DFT results

| formula | symmetry | method | result |
|---|---|---|---|
| Ca2SeS | P63/mmc | evGW0 | calculated band gap 4.41 eV |
| CuAlSi2As4(121) slab | No. 82 | DFT-r2SCAN | surface energy 0.86 J/m2 |